| compound | symmetry | case | functional | result |
|---|---|---|---|---|
| tetragonal Sn2Ru(100) slab | I4/mcm, No. 140 | 9.5 Å thick film | r2SCAN+SOC | electronic density of states near the Fermi level (within about 0.2 eV) 0.734 states/eV per atom |
| monoclinic RuPS | P21/c, No. 14 | selenium incorporated on the sulfur sublattice (SeS), on 1 of 12 sublattice sites | GGA-PBEsol | calculated largest energy gap near the Fermi level 0.629 eV; calculated energy gap between occupied and unoccupied states 0.629 eV |